Simulation summary

According to r2SCAN, Mg2RhZn6 (space group P-3m1) has a ħω_p of 5.60 eV, a square root of the mean-square Fermi velocity of 7.89 ×10⁵ m/s, a ρ0λ product of 13.4 ×10⁻¹⁶ Ω m², a minimum plasma energy ħω_p of 5.23 eV, a largest principal plasma frequency of 6.27 eV and a ρλ product along the best axis of 11.0 ×10⁻¹⁶ Ω m².
According to r²SCAN+U, Cs3Rb2PuO6 (space group C2/m, no. 12) has an E_hull of 0.0 meV per atom and a mass per unit volume of 5.73 g/cm³.
According to r2SCAN, ZrCoRhIn (space group F-43m, no. 216) has a mean atomic volume of 16.4 Å3/atom.
According to r2SCAN, V6PdPt (space group Pm-3, no. 200) has a V 3d PDOS at EF (states/eV/V atom) of 1.06, a Pd 4d PDOS at EF (states/eV/Pd atom) of 0.41 and a Pt 5d PDOS at EF (states/eV/Pt atom) of 0.33.
According to r²SCAN+rVV10, Nb2Te3S (space group P3m1, no. 156) has a S 3p PDOS per atom integrated over occupied states of 4.4 and a band center ε_3p − EF of occupied S states of -3.78 eV.
According to r2SCAN, NbWZn4 (space group F-43m, no. 216) has a Nb 4d PDOS per atom integrated over occupied states of 4.8, a band center ε_4d − EF of occupied Nb states of -2.03 eV, a W 5d PDOS per atom integrated over occupied states of 5.5, a band center ε_5d − EF of occupied W states of -1.81 eV, a Zn 3d PDOS per atom integrated over occupied states of 9.9 and a band center ε_3d − EF of occupied Zn states of -7.64 eV.
At the HSE06 level, LaNdS2F2 (space group P4mm) (remark: 4f levels left out) shows a computed Eg (direct) of 2.28 eV.
At the r2SCAN level, PdGa8 (space group I4/mmm, no. 139) shows a spectral width of the hyperbolic regime of 0.00 eV and an interband ε2 averaged over 800–2500 nm of 79.
According to r2SCAN, Hf3V2Ga6 (space group Pmmn, no. 59) has a resistivity–mean free path product along the worst axis of 52.7 ×10⁻¹⁶ Ω m².
According to r2SCAN, PtCrO4 (space group I4_1md, no. 109) has a mean Bader charge on platinum atoms of 1.79 e, a mean Bader charge on chromium atoms of 2.05 e and a mean Bader charge on oxygen atoms of -0.96 e.
At the r²SCAN+rVV10 level, FeNb4Te4 (space group Pbam, no. 55) shows a Fe 3d PDOS at EF (states/eV/Fe atom) of 0.63, a Nb 4d PDOS at EF (states/eV/Nb atom) of 0.69, a Te 5s PDOS at EF (states/eV/Te atom) of 0.006 and a Te 5p PDOS at EF (states/eV/Te atom) of 0.12.
At the r2SCAN level, Na2CaRuO4 (space group Imma, no. 74) shows a magnetization M of 0.00 Bohr magnetons per atom.
At the r2SCAN level, Ca5IrAu2 (space group Pbam, no. 55) shows a Ca–Ir nearest-neighbor distance of 2.77 angstrom and a Ca–Au nearest-neighbor distance of 3.08 angstrom.
At the r²SCAN+rVV10 level, TlScCl4 (space group P2/c, no. 13) shows a conduction-band effective mass along b of 3.6 mₑ, an electron effective mass along a direction 9° from [101] of 4.1 mₑ and an electron effective mass along a direction 7° from [10−1] of 5.6 mₑ.
According to HSE06, C22H36N2O8S2 (space group P-1, no. 2) has a computed energy band gap of 3.97 eV.
At the r2SCAN level, HfAu4Zn3 (space group P4/mmm, no. 123) shows a modulus of elasticity in shear of 25.5 GPa, a modulus of elasticity of 72.0 GPa, a Poisson's ratio of 0.41, a mass per unit volume of 14.5 g/cm³, an inverse volume compressibility of 136 GPa and an A^U of 4.2.
At the r2SCAN level, YPt4GaAl2 (space group R-3m) shows a ratio of absorption cross-section to particle volume for a small sphere suspended in water at wavelengths of 400 to 700 nm of 22 μm²/μm³ and a ratio of absorption cross-section to particle volume for a small sphere suspended in water at wavelengths of 700 to 1350 nm of 3.9 μm²/μm³.
According to r²SCAN+rVV10, Na3MnPu2Se6 (space group C2/m) has a transport spin polarization of 100 %.
According to r2SCAN, CoNi2InB (space group P4/mmm, no. 123) has a mean Bader charge on cobalt atoms of 0.03 e, a mean Bader charge on nickel atoms of -0.09 e, a mean Bader charge on indium atoms of 0.59 e and a mean Bader charge on boron atoms of -0.44 e.
According to r2SCAN, YIrAl11 (space group C2/m) has an interband part of Im ε(ω) at a photon energy of 3 eV of 17 and an interband part of Im ε(ω) at a photon energy of 5 eV of 6.1.
At the r²SCAN shifted to the HSE06 gap level, K3Ru2O6 (space group R3) shows an ordinary index no at 589 nm (E ⊥ c) of 2.00 and a refractive index for 589 nm light polarised parallel to the c-axis of 2.62.
According to r2SCAN, MgFe2Rh3 (space group P4/mmm, no. 123) has a CIELAB lightness L* of 82, an a* coordinate in CIELAB color space of -2, a b* of 1 and a C* of 3.
At the HSE06 level, cubic elpasolite Cs2KYF6 shows a computed energy band gap of 8.77 eV.
According to r²SCAN+U, Cs3NpF6 (space group C2/m, no. 12) has a magnetization M of 0.40 Bohr magnetons per atom.
At the r²SCAN+U+rVV10 level, Rb3K3CrBr8 (space group C2/m, no. 12) shows a mean Bader charge on rubidium atoms of 0.84 e, a mean Bader charge on potassium atoms of 0.84 e, a mean Bader charge on chromium atoms of 1.30 e and a mean Bader charge on bromine atoms of -0.79 e.
According to r2SCAN, ScZrRuZn (space group P4mm, no. 99) has a Sc 3d PDOS at EF (states/eV/Sc atom) of 0.61, a Zr 4d PDOS at EF (states/eV/Zr atom) of 1.15, a Ru 4d PDOS at EF (states/eV/Ru atom) of 0.27 and a Zn 3d PDOS at EF (states/eV/Zn atom) of 0.025.
According to r2SCAN, Ba2MgAg2 (space group C2/m) has a first-neighbor distance r(Ag–Ag) of 2.88 angstrom, a Mg–Ag nearest-neighbor distance of 2.90 angstrom and a Ba–Ag nearest-neighbor distance of 3.41 angstrom.
According to r2SCAN, CaReN2 (space group P4/mmm, no. 123) has a mean atomic volume of 12.4 Å3/atom.
According to r2SCAN, Ag2Au9Ge (space group P4/mmm, no. 123) has a DOS at the Fermi level of 0.34 per eV per atom.
According to r2SCAN, cubic Pb2ScTaO6 has a mass per unit volume of 9.09 g/cm³.
At the r2SCAN level, Ta5NbRu4 (space group C2/m) shows a DOS at EF with SOC of 0.71 per eV per atom and a spin-orbit-corrected cohesive energy E_coh of 7.18 eV atom⁻¹.
According to r2SCAN, Cu8AgAl4 (space group Pmm2) has a CIELAB lightness L* of 83, an a* coordinate in CIELAB color space of -1, a b* of 1 and a C* of 2.